According to PBEsol, Lu$_{3}$SbO$_{3}$ (C2/m, no. 12) has a mean distance between the Lu site and its first-shell neighbors of 2.197 Å.